DFT results

Compound	Symmetry	Functional	CBM effective mass [m0]
Pb4CdSe3Te2	R-3m, no. 166	r2SCAN	0.20